DFT results

Q: What does v2-sregTM give for VHfTaTe$_6$ [R3]?
A: The calculated bandgap energy is 0.00 eV.

Q: What does GGA-PBEsol give for BiMoN$_3$ [Ama2]?
A: The directionally averaged hole effective mass (harmonic mean) is 0.440 m_e and the median energy of optical transitions is 3.377 eV.

Task: estimate the GGA-PBEsol result for AgAuZnSiS$_4$ [I-4] (ε$_{biax}$ = +1% in the (001) plane).
Answer: energy relative to the unstrained structure 0.758 meV per atom and mean in-plane normal stress in the tension-positive convention 0.642 GPa

Task: estimate the GGA-PBEsol result for ordered Na$_2$CuP$_{0.5}$Sb$_{0.5}$ [Amm2] (remark: doubtful).
Answer: mean clamped-ion dielectric constant 11.57 and directionally averaged long-wavelength refractive index 3.402